DFT results

According to DFT-PBE, a 2D sheet of BiTeI (+1.5% biaxial strain in its plane) has a mean distance to the closest neighbouring atom of 3.156 Å, a vertical distance between the top and bottom atoms of 3.709 Å, a shortest bond length from I to its first coordination sphere of 3.296 Å and a maximum first-shell bond length around iodine of 3.296 Å.
According to DFT-PBEsol, AuTlSe$_2$ in I-4m2 (+0.5% biaxial strain in the (001) plane) has a volume per atom of 24.5 Å³/atom.